Simulation summary

titanium nitride fluoride (TiNF) (Pmmn) / r²SCAN+rVV10 / ΔE_hull: 60 meV/atom / cohesive energy of the solid: 6.05 eV per atom / crystallographic density D_x: 3.94 g cm⁻³
CsRb3Cd2Ge2 (Pm) / r2SCAN meta-GGA / ΔE_hull: 3 meV/atom / cohesive energy of the solid: 1.79 eV per atom / crystallographic density D_x: 4.09 g cm⁻³